{"formula": "the reaction Al(CH3)3* + MoOCl3* → Al(CH3)3Cl* + MoOCl2* on Mo(110)", "xc": "rev-vdW-DF2", "remark": "this method puts whole depositions too far uphill; a pose with a barely broken bond is lower", "Δ_rE for separately adsorbed species [eV]": 0.84}